First-principles data

Formula & Symmetry & System & Method & Work function [eV] \\
\hline
TaWS3Se & C2/m & sheet, 2 layers & rev-vdW-DF2 & 5.98 \\